Calculations on Al(C<sub>2</sub>H<sub>5</sub>)<sub>2</sub>Cl(a) → Al(C<sub>2</sub>H<sub>5</sub>)Cl(a) + C<sub>2</sub>H<sub>5</sub>(a), RuAl(110), Al/Ru termination with rev-vdW-DF2 yield an Al-C bond length in the transition state (breaking bond) of 2.36 Å, a magnitude of the imaginary frequency at the transition state in the rigid-slab approximation of 97 cm^-1, a net adsorbate charge at the transition state from Bader analysis of 0.15 e and a ZPVE correction to the forward barrier height of -0.01 eV.